DFT results

compound & case & functional & remark & log10 of the equilibrium fractional coverage by the intact molecule, ignoring reactions (250 °C) \\
\hline
methylated amorphous SiO2 (a model of SiOCH), with 2.8 Si-CH3 and 1.4 OH per nm² & bis(ethylcyclopentadienyl)ruthenium adsorbed on a full inhibitor layer of 1,3-diisopropylimidazol-2-ylidene (bound by IiPr + H* → C9H17N2*; 0.7 per nm²), 1.45 nm² cell, gas at 10 Pa & transition-state theory on rev-vdW-DF2//r²SCAN+rVV10 & not checked against measurements; one patch of a glass that a learned potential made; the slab may have a lower form; with estimated vibrations & -7.6 \\
amorphous Si$_3$N$_4$, surface groups: 4.3 NH$_2$/nm² + 4.3 NH/nm² & (3-aminopropyl)triethoxysilane adsorbed, 1.16 nm² supercell, gas pressure 10 Pa & transition-state theory on optB88-vdW//r²SCAN+rVV10 & not checked against measurements; crowded by its periodic images; one patch of a glass that a learned potential made; the slab has a lower form & -2.7 \\